Simulation summary

## isolated slab with 7 metal-atom layers built from bulk antipolar Pbca ZrO2 in the (011) orientation, indexing cell: 10.1 × 5.3 × 5.1 Å, adsorbates: none
r2SCAN+rVV10 results
remark: not checked against measurements
average bond length of 2-fold coordinated surface O: 2.01 angstrom
avg. Bader charge of surface O (CN = 2): -1.26 e
average bond length of 3-fold coordinated surface O: 2.15 angstrom
avg. Bader charge of surface O (CN = 3): -1.33 e

## O-site vacancy in 5:1 Ga:Zn amorphous oxide (cation atomic ratio), Fermi level at the conduction band minimum (CBM), statistics over 32 possible electron trap sites
DFT-r2SCAN results
remark: a learned potential made the glass; not checked against measurements
fraction of sites for which q = 0 is the stable charge state: 78 %
fraction of sites for which q = +2 is the stable charge state: 22 %

## the gas-phase dissociative ionization e⁻ + Mg(SiH3)Cl → MgCl + SiH3⁺ + 2 e⁻
CCSD(T)//ωB97X-D3(BJ) results
remark: not checked against measurements
thermodynamic threshold (T = 0 K): 10.65 eV

## HCOOH adsorbed on the clean RuAl(110) surface, coverage 1.00 per nm², reacted: split into CHO2 (on Al and Ru) and H (on Ru), 1 C-H bond opened
r2SCAN+rVV10 results
remark: this method missed its lab check; other products may be lower
reaction energy for chemisorption from the gas, with reaction at the surface (negative = exothermic): -2.01 eV